Computed values

1. WOCl4* dissociation into WCl4* and O* on the Si-terminated (112) surface of tetragonal WSi2 with 7.2 preadsorbed H atoms per nm², 1.24 nm² surface supercell: harmonic transition-state theory on RPBE//rev-vdW-DF2 (remark: the layer rearranges into a higher form than its reference, and a lower one may exist; DFT didn't follow the whole path; may be too fast, as any rise to the separated fragments isn't counted; the reactant is unbound in this method, so this means little) log10 of the forward rate constant in s⁻¹ (200 °C) 0.2, log10 of the forward rate constant in s⁻¹ (300 °C) 2.5, log10 of the forward rate constant in s⁻¹ (400 °C) 4.1
2. HfSi2 in Cmcm, isolated [100] nanowire with a diameter of 1.3 nm, made, 30 atoms per unit cell, composition Hf10Si20: r2SCAN meta-GGA share of the bulk's bonds lost in the ideal cut (bonds of up to 3.23 Å) 20 %, share of undercoordinated atoms in the ideal cut 57 %